Simulation summary

Mo self-diffusion along the coincidence interface of Mo(110) with Ti(0001), matched at 15:14 surface cells, rotated by 0.4°, Ti strained by 1.4% and -0.6% by DFT (PBEsol) (remark: the same calculation in r2SCAN missed its lab check; an idealized interface; may depend on the cell's width; metastable, as the host can rebuild around the defect; the interface's composition is only metastable; not relaxed in its magnetic state) -> formation energy E$_{f}$ of the Mo self-interstitial defect -1.04 eV